Simulation summary

formula, symmetry, case, method, V/N [Å3/atom]
Mo3Co3Al2, R32, -, GGA-PBEsol, 13.1
C4H12Br4FeP, No. 216, at 1 GPa, rVV10, 13.8
GaCoFeRu, No. 111, -, GGA-PBEsol, 12.2
SrNi2P2, I4/mmm, -, GGA-PBEsol, 15.9
Hf3B4, Immm, at 10 GPa, GGA-PBEsol, 10.9
ZnIrLaCa, No. 38, -0.75% uniaxial strain along [001], HSEsol+SOC, 24.1
In2Pu, No. 227, -, GGA-PBEsol, 24.5
Zn2GdSiGe, No. 123, -, MACE-MPA-0 (machine-learned potential), 18.4
Sc4As2PSe, No. 123, -, HSE06 hybrid DFT, 19.8
Nb3VS8, P-6m2, -, r2SCAN+rVV10, 19.1
Ag3ZnCu2La6, No. 107, -, r2SCAN meta-GGA, 26.4
HgAg2SiSe4, No. 31, -, r2SCAN meta-GGA, 25.8